NbRu₂Fe (space group P4/mmm) by mBEEF -> density of states within about 0.2 eV of the Fermi level 0.548 states/eV per atom, mean Fermi velocity 3.945 10⁵ m/s, spin polarisation near the Fermi level -48.90 %, largest spin moment on one atom 3.354 μB
(1 0 0)-oriented TiNi₃Al₄ surface (space group I4/mmm), 3.9 Å thin film by r²SCAN -> density of states within about 0.2 eV of the Fermi level 0.704 states/eV per atom, spin polarisation near the Fermi level 29.66 %, largest spin moment on one atom 0.979 μB
(1 0 0)-oriented Zr₃GaO surface (space group Cmcm), 6.9 Å thin film by LDA -> density of states within about 0.2 eV of the Fermi level 0.817 states/eV per atom
VMo₄Si₃, (101) film, around 11 Å in thickness, indices relative to the ordered structure's axes, outermost Mo exchanged for Nb by vdW-DF-cx -> density of states within about 0.2 eV of the Fermi level 0.816 states/eV per atom
(0 1 0)-oriented MgNiSi surface (space group Pnma), 7.9 Å thin film by r²SCAN -> density of states within about 0.2 eV of the Fermi level 0.409 states/eV per atom
(1 0 0)-oriented GdCoSi₃ surface (space group I4mm), 4.0 Å thin film by PBEsol -> density of states within about 0.2 eV of the Fermi level 0.840 states/eV per atom, spin polarisation near the Fermi level -2.34 %, largest spin moment on one atom 6.951 μB
(1 0 0)-oriented FePt₂Ni₆ surface (space group C2/m), 7.7 Å thin film by optPBE-vdW -> density of states within about 0.2 eV of the Fermi level 1.381 states/eV per atom, spin polarisation near the Fermi level -65.99 %, largest spin moment on one atom 2.813 μB
RhNiCuGa, (110) film, ca. 8 Å thick, outermost copper exchanged for manganese by HSE06 (remark: doubtful) -> density of states within about 0.2 eV of the Fermi level 0.346 states/eV per atom, spin polarisation near the Fermi level -14.95 %
UIr₂Si₂ (space group P4/nmm) by r²SCAN (remark: not the ground state) -> density of states within about 0.2 eV of the Fermi level 0.656 states/eV per atom, spin polarisation near the Fermi level 34.59 %, largest spin moment on one atom 2.126 μB; vs lab value: ordered moment = 0.1 μB (CaBe2Ge2 type, for U, neutron diffraction)
Fe₃Sn, (10-10) film, ca. 9 Å thick, outermost tin exchanged for lead by BLYP -> density of states within about 0.2 eV of the Fermi level 0.725 states/eV per atom, spin polarisation near the Fermi level -20.40 %, largest spin moment on one atom 2.518 μB
RuNi2Cu (space group R3m), (11-20) surface, 6.4 Å film by BLYP -> density of states within about 0.2 eV of the Fermi level 1.384 states/eV per atom, spin polarisation near the Fermi level -29.58 %, largest spin moment on one atom 0.617 μB
(0 1 0)-oriented ZrTaC₂ surface (space group Pmmn), 9.1 Å thin film by PBEsol -> density of states within about 0.2 eV of the Fermi level 0.198 states/eV per atom
Mg4In3Ga2 (space group C2/m), (110) surface, 8.0 Å film by MS-B86bl (remark: doubtful: the cells may differ in a second way, such as a distortion that only some of them made, so their differences needn't come from the stated change) -> density of states within about 0.2 eV of the Fermi level 0.352 states/eV per atom
(11-20)-oriented InSnSb surface (space group P6₃mc), 6.4 Å thin film by LDA -> density of states within about 0.2 eV of the Fermi level 0.152 states/eV per atom
Ca2LaY (space group P4mm), (110) surface, 10.5 Å film by PBEsol -> density of states within about 0.2 eV of the Fermi level 1.500 states/eV per atom
(0 0 1)-oriented orthorhombic perovskite SrNbO₃ surface, 8.5 Å thin film by PBEsol -> density of states within about 0.2 eV of the Fermi level 0.401 states/eV per atom
CaMgAgGa (space group F-43m), (110) surface, 7.3 Å film by PBEsol -> density of states within about 0.2 eV of the Fermi level 0.561 states/eV per atom
(1 1 0)-oriented Ba₃Rh surface (space group Cmcm), 12.2 Å thin film by r²SCAN -> density of states within about 0.2 eV of the Fermi level 0.945 states/eV per atom
(10-10)-oriented Zr₃PtPd₂Zn₃ surface (space group P-62m), 6.2 Å thin film by LDA -> density of states within about 0.2 eV of the Fermi level 1.159 states/eV per atom
MgGa (space group Cmcm) by optB86b-vdW -> density of states within about 0.2 eV of the Fermi level 0.310 states/eV per atom, mean Fermi velocity 9.572 10⁵ m/s
TiTaW2 (space group Imm2), (010) surface, 4.5 Å film by PBEsol -> density of states within about 0.2 eV of the Fermi level 1.255 states/eV per atom
ZrIn₂, (001) film, ca. 14 Å thick, outermost indium exchanged for tin by LDA (VWN) -> density of states within about 0.2 eV of the Fermi level 0.501 states/eV per atom
(0001)-oriented NbMo₆ surface (space group R-3m), 6.4 Å thin film by TASK -> density of states within about 0.2 eV of the Fermi level 0.725 states/eV per atom
(1 0 0)-oriented Y₄BiTe₃ surface (space group I4/mmm), 12.2 Å thin film by PBEsol -> density of states within about 0.2 eV of the Fermi level 0.504 states/eV per atom
(1 1 1)-oriented AuCu3-type YPd₃ surface, 11.7 Å thin film by sX-LDA -> density of states within about 0.2 eV of the Fermi level 0.283 states/eV per atom
Zr₃Fe (space group Cmcm) by r²SCAN -> density of states within about 0.2 eV of the Fermi level 1.101 states/eV per atom
DyPd2In (space group Fm-3m), (110) surface, 4.7 Å film by PBEsol (remark: doubtful) -> density of states within about 0.2 eV of the Fermi level 2.061 states/eV per atom
Co3Ge2 (space group R-3m), (10-11) surface, 12.5 Å film by PBEsol -> density of states within about 0.2 eV of the Fermi level 1.175 states/eV per atom, spin polarisation near the Fermi level -37.83 %, largest spin moment on one atom 1.242 μB
(1 1 0)-oriented Hf₄Zr₃Ti surface (space group Pmn2₁), 10.6 Å thin film by PBEsol -> density of states within about 0.2 eV of the Fermi level 1.358 states/eV per atom
ZrCoCu₂ (space group I4/mmm) by HSE06 -> density of states within about 0.2 eV of the Fermi level 0.266 states/eV per atom, mean Fermi velocity 5.942 10⁵ m/s
(0 0 1)-oriented V₃Ru surface (space group Cmcm), 6.3 Å thin film by HSE03 -> density of states within about 0.2 eV of the Fermi level 0.987 states/eV per atom
(1 1 0)-oriented InAu₂Sb surface (space group P4/mmm), 8.4 Å thin film by HSE06 (remark: doubtful) -> density of states within about 0.2 eV of the Fermi level 0.299 states/eV per atom